First-principles data

compound; space group; case; method; remark; ΔE_sub [eV]
CaPd5; #191; Ti substitutional on Ca (TiCa), doped at 1 in 6, biaxially strained by +1.6% in the (0001) plane; GGA-PBEsol; doubtful; 1.70
2H-tungsten disulphide; -; vanadium substitutional on W, doped at 1 in 8, biaxially strained by +4.5% in the (0001) plane; GGA-PBE; doubtful: it includes the strain energy of another functional's geometry; -0.25
TaTi3Si4; Pmmm; Sb substituting for Si (site 1 of 2), 1 in 16; GGA-PBEsol; -; 1.15
WC-type niobium mononitride; -; C substitutional on N (CN), sublattice concentration 1/18; GGA-PBEsol; -; 1.94
Co7Ge6Hf4; #229; Zn substitutional on Co (ZnCo) (6-fold site), sublattice concentration 1/14; GGA-PBEsol; -; 1.98
zinc-blende GaN; F-43m; Ge substituting for Ga, 1 in 16; WC; doubtful; 1.62
MoSe4W; #187; Ta substitutional on Mo (TaMo), sublattice concentration 1/4; rev-vdW-DF2; -; -0.29
NiCuAl3; P3m1; Ag substituting for Ni, 1 in 6; GGA-PBE; -; 1.98
ZrMoS4; R3m; Ta substituting for Zr, 1 in 4; PET-OMat-S (machine-learned potential); doubtful: it includes the strain energy of another functional's geometry; 0.62
YAg2; I4/mmm; Sc substituting for Y, 1 in 9; DFT-LDA; -; 0.13
N4Ta3W; #187; Bi substitutional on W (BiW), sublattice concentration 1/4; WC; doubtful: it includes the strain energy of another functional's geometry; 4.21
TaNbMo2P4; Amm2; Pb substituting for Mo (site 1 of 2), 1 in 6; vdW-DF-cx; doubtful: it includes the strain energy of another functional's geometry; 5.07
STe3W2; #156; Cl substitutional on S (ClS), sublattice concentration 1/4; DFT-LDA; doubtful: it includes the strain energy of another functional's geometry; 0.98
Sn4S5Se3; Pm; Bi substituting for Se (site 3 of 3), 1 in 6; SCAN; doubtful: it includes the strain energy of another functional's geometry; 1.79
Mo2S3Te; #187; Sb substitutional on Te (SbTe), sublattice concentration 1/6; PET-MAD-S 1.6+D3(BJ) (machine-learned potential); -; 0.40
Li2O; Fm-3m; Zn substituting for Li, 1 in 16; r2SCAN+D3(BJ); doubtful: it includes the strain energy of another functional's geometry; 4.44